Calculated properties

- a-SiO2 terminated by OH at an areal density of 4.1 nm⁻², band of the antisymmetric deformation of CH3 bonded to N (2 modes per cell) at the reacting site after the step (O)2Hf(NEtMe)2* + H2O → (O)2Hf(NEtMe)(OH)* + HNEtMe (earlier: Hf(NEtMe)4 binds at O-H and loses NEtMe as HNEtMe, then the grafted group loses NEtMe as HNEtMe to another O-H), 1.5 nm² supercell: rev-vdW-DF2 (remark: not checked against measurements; one small patch, and a learned potential made the glass; the product may have lower forms) IR intensity per cell with the field normal to the surface 5.0 km/mol
- aqueous conversion of [Zr(C2H3O2)2(H2O)4]²⁺ (dodecahedral, singlet, ligand bound by 4 carboxyl O) to [Zr(C2H3O2)2(H2O)6]²⁺ (dodecahedral, singlet, ligand bound by 2 carboxyl O), balanced by liquid water; ligand, in any protonation state: acetate: ωB97M-V/SMD//B3LYP-D4 with no outer waters (remark: not checked against measurements) standard Gibbs free energy change at 25 °C 25.0 kJ/mol
- monoclinic ZrO2 [P21/c], Cl on O's site next to Hf on Zr's site, charge 0, spin 1/2, on the O site with 3 Zr at a mean 2.09 Å, about C1 symmetry, nucleus: Cl with 1 Hf at 2.42 Å, 2 Zr at 2.44 to 2.59 Å and 3 O at 2.65 to 2.70 Å, part of the defect, 2.44 Å from the atom with the most spin: HSE (remark: the isotropic part lacks core polarization; in a test radical the isotropic part was over 25% off the all-electron value) isotropic hyperfine parameter A_iso of chlorine-35 -2.88 MHz, anisotropic ³⁵Cl hyperfine parameter b (A∥ = a + 2b) 0.40 MHz
- zinc-blende GaAs [F-43m], O on As's site next to Si on Ga's site, charge +1, spin 1/2, about C1 symmetry, nucleus: Ga with 4 As at 2.45 to 2.47 Å, 4.09 Å from the atom with the most spin: DD-PBE0 on HSE06 geometries (remark: this charge is never the stable one; the isotropic part lacks core polarization) ⁶⁹Ga isotropic hyperfine coupling 105 MHz, b(⁶⁹Ga) (axial hf term, A∥ = a + 2b) 4.42 MHz
- aqueous HF–HCl etching of the Si-O bond of Si(OH)2-O in the ring cluster Si(OH)2O(SiH2O)2 (model of strained SiO2), 3 additional explicit water molecules, 1 M preassociated etchant, associative pathway: ωB97M-V/SMD//B3LYP-D4 (remark: this method missed its lab check) overall free-energy barrier ΔG‡ (25 °C, largest climb from the reactants or any earlier minimum) 58.9 kJ/mol, log10 of the reaction rate per bond in 1/s from the Eyring equation at 25 °C with the preassociated etchant complex at 1 M 2.5
- alpha-Al2O3, H-Ca pair (H_i–Ca_Al), charge +2, spin 1, about C1 symmetry, nucleus: Al with 6 O at 1.80 to 2.12 Å, 5.85 Å from the atom with the most spin: PBEsol on HSE06 geometries (remark: the isotropic part lacks core polarization) ²⁷Al isotropic hyperfine coupling constant -6.91 MHz, ²⁷Al anisotropic hyperfine constant b (A∥ = a + 2b) 0.06 MHz
- gaseous SiF2(OtBu), name: (tert-butoxo)difluorosilicon: G0W0@ωB97X-D3(BJ)//ωB97X-D3(BJ) (remark: not checked against measurements) IE of occupied level 13, numbered from the top with degenerate levels merged 16.0 eV, IE of occupied level 14, numbered from the top with degenerate levels merged 16.2 eV, IE of occupied level 15, numbered from the top with degenerate levels merged 16.3 eV, IE of occupied level 16, numbered from the top with degenerate levels merged 16.4 eV, IE of occupied level 17, numbered from the top with degenerate levels merged 16.6 eV, IE of occupied level 18, numbered from the top with degenerate levels merged 17.1 eV
- clean (010)-oriented NiSi surface (Pnma convention, b shorter than a and c), surface Ni atom (bonded to 5 Si, and to Zn of the adsorbate; 0.1 Å below the adsorbate-free surface's top heavy atom) beside intact adsorbed ZnEt2, surface coverage 0.44 nm⁻²: r2SCAN ΔSCF on r2SCAN+rVV10 geometries (remark: its lab check passed, but had no case like this; the thin slab distorts; the surface is metastable, as it has a lower form; its calibration, in a metal, may not carry over; at best metastable, as a reacted form is lower) BE(Ni 2p3/2) relative to the Fermi edge with single-line experimental calibration 853.00 eV
- h-BN, H-O pair (H_i–O_N), at the measured lattice, charge +1, spin 1/2, about Cs symmetry, nucleus: B with 1 H at 1.35 Å, 2 N at 1.45 Å and 1 O at 1.55 Å, 1.35 Å from the atom with the most spin: PBEsol on HSE06 geometries isotropic hyperfine parameter a for ¹¹B 9.58 MHz, ¹¹B anisotropic hyperfine constant b (A∥ = a + 2b) 11.3 MHz, boron-11 quadrupole coupling constant (QCC) -1.93 MHz, site spin magnetisation (Voronoi-cell integration) 0.057 electrons
- regular Si-Si bond with added H and NH2 near the interface of nitrided SiO2 on Si(001), at a depth of 1.2 Å in the Si from interface 1: HSE (remark: one site in one model; a lower structure may be missing; not checked against measurements) reaction energy for passivation exchanging atoms with gas-phase H2 and N2, Fermi level at mid-gap of Si, exothermic negative -0.86 eV, passivation reaction energy (negative if exothermic) from NH3 (Fermi level at mid-gap of Si) 0.25 eV
- Si(110), with one H on each top Si atom, reaction Si-H* + InMe3 → Si-InMe2* + CH4 (ligand exchange on a hydrogen-ended surface), 1.25 nm² cell: r2SCAN+rVV10 (remark: not checked against measurements) energy of adsorption of the unreacted species (exothermic taken as negative) -0.45 eV, energy of reaction ΔE_r (reactants and products both separated) -1.23 eV, ΔE (separated reactants → adsorbed products, before desorption) -1.34 eV, energy change on desorption of the product molecule (adsorbed → gas) 0.11 eV
- vapor-phase protolysis Ni(acac)2 + HCOOH -> Ni(HCOO)(acac) + Hacac, Hacac: acetylacetone (enol), acac: acetylacetonate: r2SCAN-D4//ωB97X-D3(BJ) (ωB97X-V for some structures) (remark: the same calculation in ωB97M-V missed its lab check on activation energies; the saddle lies below the separated products; a ground state's spin is unsure) activation enthalpy at 298 K relative to the separated reactants on the triplet surface -6.7 kJ/mol
- C-type Y2O3, N-N pair (N_O–N_O), charge +2, spin 1, about C2 symmetry, nucleus: O with 4 Y at 2.28 to 2.32 Å, 2.92 Å from the atom with the most spin, mean of 2 alike: HSE ¹⁷O principal hyperfine coupling constant (smallest in magnitude) -0.76 MHz, intermediate-magnitude principal value of the ¹⁷O hyperfine tensor -0.79 MHz, principal component of A(¹⁷O) with the largest absolute value -4.94 MHz, core correction A_1c to the ¹⁷O Fermi-contact hyperfine coupling 0.96 MHz
- wurtzite GaN alloyed with Lu at 33.3% of the cation sites, (0001) epitaxial film, biaxial strain of -3%, alloy modelled by one Ga32Lu16N48 SQS, spatially uniform P reversal passing through hexagonal BN-like layers: r2SCAN+rVV10 average volume per cation in the transition-state structure 25.90 Å³, c/a ratio at the saddle point 1.731, calculated VBM–CBM gap (at the transition state) 1.7 eV
- gaseous Ga(allyl)Me2, name: (allyl)dimethylgallium: binary-encounter-Bethe (BEB) theory on G0W0 levels//ωB97X-D3(BJ) (remark: not checked against measurements) electron impact energy at maximum σ_ion 72 eV
- NH2 substituting for Te in freestanding monolayer 2H-MoTe2: HSE (remark: such sites, shapes and spins missed their lab check) total magnetic moment (spin only) in charge state +1 0.0 μ_B, total magnetic moment (spin only) in charge state 0 1 μ_B
- HfO2 (amorphous, 6.7 surface OH per nm²), surface O atom (bonded to Hf, and to Ti of the adsorbate; 0.1 Å below the adsorbate-free surface's top heavy atom) beside the adsorbed product of the step O-H* + Ti(OiPr)4 → O-Ti(OiPr)3* + iPrOH, surface coverage 0.84 nm⁻²: HSE06 ΔSCF on r2SCAN+rVV10 geometries (remark: its lab check passed, but had no case like this; one small patch, and a learned potential made the glass; the product may have lower forms) O 1s core-level binding energy (CLBE, from the surface's pre-adsorption vacuum level, aligned to one measured peak) 534.46 eV, O 1s chemical shift referenced to the substrate's own O 1s line 0.11 eV
- wurtzite AlN [P63mc], Hf on Al's site next to interstitial H, charge +1, spin 1/2, about Cs symmetry, nucleus: H with 2 Al at 2.00 to 2.01 Å, 4 N at 2.04 to 2.29 Å and 1 Hf at 2.08 Å, part of the defect and with the most spin: DD-PBE0 on HSE06 geometries (remark: this charge is never the stable one) A_iso(¹H) 1030 MHz, ¹H dipolar hyperfine coupling T (A∥ = a_iso + 2T) 3.97 MHz, site spin magnetisation (Voronoi-cell integration) 0.502 electrons
- splitting of surface-bound PH3 into surface-bound PH2 and one hydrogen adatom on the molybdenum/silicon-terminated (110) face of tetragonal MoSi2: rev-vdW-DF2 (remark: this method missed its lab check) activation barrier relative to the adsorbed reactant 0.80 eV, E_a,app (from the gas-phase reactant) -0.76 eV
- bimolecular gas-phase abstraction step CH3 + VOCl3 → CH3Cl + VOCl2: ωB97M-V//ωB97X-D3(BJ) (remark: this method missed its lab check on activation energies) activation enthalpy ΔH‡ at 298 K for the doublet pathway from isolated reactants 16.9 kJ/mol
- bare Rh(111), Cl atom (bonded to Si, and to Rh of the surface; one of 3 alike) of intact adsorbed SiHCl3, coverage 1.01 per nm²: RPBE ΔSCF on r2SCAN+rVV10 geometries (remark: its lab check passed, but had no case like this; at best metastable, as a reacted form is lower) BE(Cl 2p3/2) relative to the Fermi edge with single-line experimental calibration 200.38 eV
- amorphous ternary oxide containing indium and zinc in a mole ratio of 1 to 1, O atom (bonded to 2 In and 2 Zn; 3.01 Å from the defect) at an O vacancy with one H 2.3 Å away (charge -1; as H on metal; the missing O was bonded to 1 In and 3 Zn; the metals nearest to the vacant site are In at 1.9 Å, Zn at 2.0 Å, Zn at 2.2 Å, Zn at 2.2 Å and In at 3.0 Å): r²SCAN (remark: not checked against measurements; a learned potential made the glass; it may ionize in a larger cell; metals trap two of the electrons, and in HSE06 such forms are almost never as stable as charge +1; without the cell's charged background, about 0.2 eV higher per unit of positive charge; with the core hole its sign may differ) initial-state O 1s core-level binding energy shift relative to the O average in the defect-free film -0.01 eV, initial-state O 1s core-level shift (CLS) from the same atom's binding energy in the pristine structure -0.08 eV
- gaseous SiH(OEt), name: ethoxohydridosilicon: G0W0@ωB97X-D3(BJ)//ωB97X-D3(BJ) (remark: not checked against measurements) IE of occupied level 9, numbered from the top with degenerate levels merged 21.0 eV, IE of occupied level 10, numbered from the top with degenerate levels merged 24.6 eV, IE of occupied level 11, numbered from the top with degenerate levels merged 31.4 eV
- a single In adatom on Au(111): r2SCAN+rVV10 (remark: this method missed its lab check on barriers) activation energy for adatom hopping along the easiest direction 0.061 eV, activation energy for adatom exchange with a surface atom 0.682 eV